First-principles data

[r²SCAN] K2CuF8 in C2/m: average Bader volume of K = 20.3 Å^3, average Bader volume of Cu = 6.4 Å^3, average Bader volume of F = 14.9 Å^3
[r2SCAN+rVV10] triclinic C11H10Cu2I2N2S in P-1, triclinic: average Bader volume of N = 13.0 Å^3, average Bader volume of H = 6.5 Å^3, average Bader volume of Cu = 14.5 Å^3, average Bader volume of C = 10.4 Å^3, average Bader volume of S = 18.0 Å^3, average Bader volume of I = 48.1 Å^3
[r²SCAN] orthorhombic Rb5(HF2)F4·2H2O in Pccn, orthorhombic: average Bader volume of Rb = 25.7 Å^3, average Bader volume of O = 19.4 Å^3, average Bader volume of H = 1.4 Å^3, average Bader volume of F = 17.8 Å^3
[r²SCAN] LaMn4Al8 in I4/mmm: average Bader volume of La = 21.2 Å^3, average Bader volume of Mn = 17.6 Å^3, average Bader volume of Al = 14.9 Å^3
[r2SCAN+rVV10] rhombohedral calcium lanthanum zinc silicide (Ca2LaZn2Si2) in R-3m, rhombohedral: average Bader volume of Ca = 28.4 Å^3, average Bader volume of La = 23.0 Å^3, average Bader volume of Zn = 21.2 Å^3, average Bader volume of Si = 27.9 Å^3
[r²SCAN] monoclinic scandium titanium sulfide (Sc2TiS4) in C2/m, monoclinic: average Bader volume of Sc = 10.1 Å^3, average Bader volume of Ti = 10.8 Å^3, average Bader volume of S = 26.9 Å^3
[r²SCAN] La2MgRh4Sb3 in P-4m2: average Bader volume of La = 22.3 Å^3, average Bader volume of Mg = 6.3 Å^3, average Bader volume of Rh = 23.0 Å^3, average Bader volume of Sb = 23.1 Å^3
[r2SCAN+U] Cs4K2CuSi2O8 in P42/mnm: average Bader volume of Cs = 34.0 Å^3, average Bader volume of K = 18.9 Å^3, average Bader volume of Cu = 15.2 Å^3, average Bader volume of Si = 3.0 Å^3, average Bader volume of O = 17.5 Å^3
[r²SCAN] triclinic O11 Sb2 Sr6 in P1, triclinic: average Bader volume of Sr = 17.0 Å^3, average Bader volume of Sb = 10.1 Å^3, average Bader volume of O = 15.7 Å^3
[r²SCAN] tetragonal intermetallic V2Fe3Zn in P4/mmm, tetragonal: average Bader volume of V = 10.3 Å^3, average Bader volume of Fe = 13.7 Å^3, average Bader volume of Zn = 12.9 Å^3
[r2SCAN+rVV10] triclinic As1 Ga1 S3 Se1 in P1, triclinic: average Bader volume of Ga = 13.1 Å^3, average Bader volume of As = 15.1 Å^3, average Bader volume of Se = 31.1 Å^3, average Bader volume of S = 28.6 Å^3
[r²SCAN] monoclinic lanthanum yttrium sulfide (La2Y3S4) in C2/m, monoclinic: average Bader volume of La = 27.7 Å^3, average Bader volume of Y = 19.3 Å^3, average Bader volume of S = 27.2 Å^3